1. wurtzite-derived Mg₂SbN₃: AM05 formation energy -0.44 eV atom⁻¹
2. ZrTa₂SiC₂ [P6₃mc]: DFT-PBEsol formation energy -0.74 eV atom⁻¹
3. rocksalt TaO: MS2 formation energy -0.95 eV atom⁻¹
4. NbV₃CN₃ [P3m1]: PET-OMat-S (machine-learned potential) formation energy -0.92 eV atom⁻¹
5. TaNbVN3 [Amm2]: PET-OMAD-S (machine-learned potential) formation energy -1.33 eV atom⁻¹
6. Sr2HfTe4 [Pbam]: rev-vdW-DF2 (remark: doubtful: it includes the strain energy of another functional's geometry) formation energy -1.35 eV atom⁻¹
7. InGa₂BAs₄ [R3m]: optB88-vdW (remark: doubtful: it includes the strain energy of another functional's geometry) formation energy -0.02 eV atom⁻¹
8. Ca₃In₂Al [P4/mmm]: rev-vdW-DF2 (remark: doubtful: it includes the strain energy of another functional's geometry) formation energy -0.42 eV atom⁻¹
9. BaMg₂Au [Cmcm]: vdW-DF3-opt2 formation energy -0.49 eV atom⁻¹
10. KLi₄NBr₂ [R3̄m]: DFT-HSE06 formation energy -1.04 eV atom⁻¹
11. monoclinic HfO₂ [P2₁/c]: WC formation energy -3.70 eV atom⁻¹ [measured: formation enthalpy -1144.7 kJ/mol (monoclinic, 298 K)]
12. Au₂SiBi₂ [P2₁/m]: optB88-vdW (remark: doubtful: it includes the strain energy of another functional's geometry) formation energy 0.11 eV atom⁻¹